DFT results

clean Rh(111) surface, surface Rh atom (bonded to 9 Rh, and to W of the adsorbate; 0.1 Å above the adsorbate-free surface's top heavy atom) beside the adsorbed product of the step WCl5 → WCl4* + Cl*, coverage 1.01 per nm² by r2SCAN ΔSCF on r2SCAN+rVV10 geometries (remark: its lab check passed, but had no case like this; the product may have lower forms) -> Rh 3d5/2 core-level binding energy relative to E_F (calibrated against one experimental peak) 307.60 eV, XPS chemical shift of Rh 3d5/2 from the substrate component 0.38 eV, Rh 3d5/2 XPS shift due to initial-state effects, measured from the substrate's own peak 0.08 eV, core-hole screening contribution to the Rh 3d5/2 BE shift relative to the substrate signal 0.30 eV